First-principles data

YAlGeO5 in Pbam, #55, biaxially strained by +4.5% in the (010) plane by B1WC -> calculated Eg (direct) 5.251 eV
FeCo3 in Pmmn, #59, under 2.5 GPa pressure by DFT (PBEsol) -> calculated VBM–CBM gap 0.0 eV
ordered InSe0.5S0.5 in P2/m, #10 by DFT (PBEsol) -> enthalpy of formation -0.5 eV per atom
Ag5Al6 in Immm by DFT (PBEsol) -> wavenumber of the lowest-lying optical phonon at the Brillouin zone centre (negative if imaginary) 59.42 cm^-1
La2NiCu in P21/m by vdW-DF2 -> density of states N(E) averaged over approximately EF ± 0.2 eV 0.978 states/eV per atom
Ru3Co2Rh3 in Pmm2, #25, under 2.5 GPa pressure by PET-OMat-S (machine-learned potential) -> average volume per atom 13 Å³/atom
CoAu5In2Bi2 in P3m1, #156, under 0.5 GPa pressure by r2SCAN meta-GGA -> unit cell dimension a 4.482 Å, lattice constant c 12.50 Å, crystal density 12.91 g/cc, average distance from each atom to its closest neighbor 2.747 Å, minimum distance from Au to its nearest neighbors 2.730 Å, maximum first-shell bond length around gold 3.515 Å
ScZr4TiSi4 in P4/m, #83 by PET-OMat-S (machine-learned potential) -> elastic constant C44 103.3 GPa, Poisson's ratio (Hill) 0.240, longitudinal sound velocity vl (polycrystalline) 6.595 km s⁻¹, transverse sound velocity vt of the polycrystalline aggregate 3.855 km s⁻¹, Debye temperature from elastic wave velocities 483.1 K
Ba4Au2BiP in Pmmm, #47 by PET-OMat-S+D3(BJ) (machine-learned potential) -> Voigt–Reuss–Hill shear modulus 17.79 GPa, E_VRH 45.66 GPa, Poisson's ratio (Hill) 0.284, longitudinal sound velocity vl (polycrystalline) 2.794 km s⁻¹, transverse sound velocity vt of the polycrystalline aggregate 1.536 km s⁻¹, Debye temperature from elastic wave velocities 159.6 K
ordered ZnTe0.375Se0.625 in Cm, #8 by r²SCAN+rVV10 -> enthalpy of formation -0.6 eV per atom
YFeIn5 in P4/mmm, #123 by r2SCAN meta-GGA -> average volume per atom 23 Å³/atom
Co4Fe2PtNi3 in P4mm by r2SCAN meta-GGA -> average volume per atom 12 Å³/atom